r²SCAN+rVV10 predicts that the 180° wall between polar domains on the (21-30) plane of wurtzite MgS (IDB* structure, kink-kink separation 2.5 cells, kink-mediated wall motion using the existing kinks, ε_biax = +3% (⊥ polar axis)) has an average magnesium bond length within a domain of 2.472 angstrom, a mean bond distance around Mg atoms at the domain wall of 2.474 angstrom and a mean bond length about Mg atoms at the energy maximum along the wall-migration path of 2.486 angstrom.
r²SCAN+rVV10 predicts that a periodic (001) heterostructure of alternating B1-phase MgO and BeO layers (2 and 1 cation planes in turn, stress-free, space group Cc) (remark: not checked against measurements; the rock-salt cell is probably only metastable; functionals give different forms of the rock-salt cell; functionals give different space groups) has an average bond length d_av of Mg of 2.079 angstrom, a d_min of Mg bonds of 1.992 angstrom, an ECN of Mg of 5.7, a maximum displacement of magnesium atoms from their ideal sites of 0.21 angstrom, an average bond length d_av of Be of 1.581 angstrom and a d_min of Be bonds of 1.549 angstrom.
r²SCAN+rVV10 gives wurtzite MgO with 2 Be for Mg in 16 formula units (cell relaxed to zero stress, most favorable configuration found, in space group Pm) (remark: not checked against measurements; the wurtzite cell's phonons weren't tested) an average bond length d_av of Mg of 2.019 angstrom, an ECN of Mg of 4.8, an average bond length d_av of Be of 1.710 angstrom and an ECN of Be of 3.7.
r²SCAN+rVV10 gives perovskite-type CaTiO3 in which magnesium replaces 1 of the titanium atoms and lanthanum replaces 2 of the calcium atoms in 8 formula units (relaxed to zero stress, lowest-energy configuration sampled, SG P1) (remark: not checked against measurements) an average bond length d_av of Mg of 2.036 angstrom, a d_min of Mg bonds of 2.014 angstrom, an ECN of Mg of 6, a maximum displacement of magnesium atoms from their ideal sites of 0.06 angstrom and a maximum displacement of oxygen atoms from their ideal sites of 0.47 angstrom.
r²SCAN+rVV10 gives wurtzite MgO with 3 Be for Mg in 16 formula units (lowest arrangement found, stress-free, space group Pm) (remark: not checked against measurements; the wurtzite cell's phonons weren't tested) an average bond length d_av of Mg of 2.016 angstrom, an ECN of Mg of 4.7, an average bond length d_av of Be of 1.684 angstrom and an ECN of Be of 3.7.
r²SCAN+rVV10 predicts that a periodic (110) heterostructure of alternating B1-phase MgO and BeO layers (1/1 cation-layer period, stress-free, P21 symmetry) (remark: not checked against measurements; the rock-salt cell is probably only metastable) has an average bond length d_av of Mg of 2.094 angstrom, a d_min of Mg bonds of 2.022 angstrom, an ECN of Mg of 5.8, a maximum displacement of magnesium atoms from their ideal sites of 0.17 angstrom, an average bond length d_av of Be of 1.559 angstrom and a d_min of Be bonds of 1.550 angstrom.
r²SCAN+rVV10 predicts that TiO2 in the anatase structure with 1 interstitial Mg accompanying 1 Mg-for-Ti substitution per 16 formula units (lowest-energy atomic arrangement found, Pmm2 after optimization at zero stress) (remark: not checked against measurements) has an average bond length d_av of Mg of 1.998 angstrom, a d_min of Mg bonds of 1.932 angstrom, an ECN of Mg of 5.2, an average bond length d_av of Ti of 1.946 angstrom, a d_min of Ti bonds of 1.836 angstrom and an ECN of Ti of 5.8.
r²SCAN+rVV10 gives the 180° wall between polar domains on the (21-30) plane of wurtzite MgTe (kinked IDB*, kink spacing 2½ cells, migrating by kink motion) an average magnesium bond length within a domain of 2.789 angstrom, a mean bond distance around Mg atoms at the domain wall of 2.788 angstrom and a mean bond length about Mg atoms at the energy maximum along the wall-migration path of 2.782 angstrom.
r²SCAN+rVV10 predicts that Be-alloyed rock-salt MgO containing 1 Be in place of Mg per 16 formula units (coherently strained (111) film, biaxial ε_∥ = 0%, R3m symmetry) (remark: not checked against measurements) has an average bond length d_av of Mg of 2.087 angstrom, a d_min of Mg bonds of 2.029 angstrom, an ECN of Mg of 5.9, a maximum displacement of magnesium atoms from their ideal sites of 0.09 angstrom, an average bond length d_av of Be of 1.671 angstrom and a d_min of Be bonds of 1.671 angstrom.
r²SCAN+rVV10 predicts that the 180° domain wall on (11-20) in wurtzite MgSe (the armchair inversion boundary, at -3% biaxial strain across the polar axis) has an average magnesium bond length within a domain of 2.540 angstrom, a mean bond distance around Mg atoms at the domain wall of 2.533 angstrom and a mean bond length about Mg atoms at the energy maximum along the wall-migration path of 2.525 angstrom.
r²SCAN+rVV10 predicts that Be-alloyed rock-salt MgO containing 1 Be in place of Mg per 16 formula units ((111)-oriented film, in-plane lattice constants fixed to those of TiN, space group Cm (No. 8)) (remark: not checked against measurements) has an average bond length d_av of Mg of 2.100 angstrom, a d_min of Mg bonds of 2.026 angstrom, an ECN of Mg of 5.9, a maximum displacement of magnesium atoms from their ideal sites of 0.10 angstrom, an average bond length d_av of Be of 1.657 angstrom and a d_min of Be bonds of 1.652 angstrom.